DFT results

DFT (PBE) gives a (100) thin film of TiSe (titanium monoselenide) (approximately 10 Å thick) a work function of 4.67 eV.
DFT (PBEsol) gives the (10-10) surface of NiAg [R-3m] (6.2 Å film) a work function of 4.82 eV.
DFT (PBE) gives the (001) facet of GeO2 (germania) [I41/amd] (t_film = 9.1 Å) a work function of 6.89 eV. Experimentally, GeO2 (rutile, P42/mnm) has a work function of 5.5 eV.
rev-vdW-DF2 predicts that an isolated sheet of MoReS3Se [Pm] (1L) (remark: doubtful) has a work function of 4.39 eV.
DFT (PBE) predicts that the (010) surface of HfZrCN [P21/m] (6.5 Å film) has a work function of 3.34 eV.
DFT (PBE) predicts that an isolated sheet of TiS2 (titanium disulfide) [P-3m1] (1L) (remark: doubtful) has a work function of 5.71 eV.
r2SCAN+rVV10 predicts that the 1T-palladium ditelluride (10-10) surface (t_film = 17.5 Å) has a work function of 4.90 eV.
DFT (PBE) predicts that the (11-20) surface of GaAlAsBi [R3m] (6.5 Å film) has a work function of 4.57 eV.
DFT (PBEsol) predicts that the Fe2Ni3 (100) surface [C2/m] (t_film = 10.7 Å) has a work function of 4.42 eV.
DFT (r2SCAN) predicts that the (111) facet of purple plague (AuAl2) (t_film = 3.5 Å) (remark: doubtful: the k-mesh, or the interpolation on it, may be too coarse) has a work function of 4.15 eV.
DFT (PBEsol) gives the ordered SnSe0.5Te0.5 (100) surface [C2/m] (t_film = 7.1 Å) a work function of 4.18 eV.
DFT (PBE) gives the Hf2TiCN2 (010) surface [Imm2] (t_film = 9.0 Å) a work function of 2.76 eV.